Computed values

Within r2SCAN + SOC, C8H20Cl4N2Pb (space group P21/c) is found to have a VB spin splitting of 0.00 meV, an α (VB spin splitting) of 0.00 eV Å, a conduction-band spin splitting of 0.00 meV and a spin-splitting coefficient α for conduction electrons of 0.00 eV Å.

Within r²SCAN, hexagonal Ti4C2BiSb (space group P-6m2) (remark: metallic, and in good metals electrons carry most of the heat) is found to have a bulk/shear modulus ratio of 2.77, a compressional wave velocity of 5.18 km s⁻¹, a transverse acoustic velocity of 2.55 km s⁻¹, an average sound speed v_avg of 2.87 km s⁻¹, a Debye characteristic temperature of 343 K and an amorphous limit of the lattice thermal conductivity of 0.92 W/(m·K).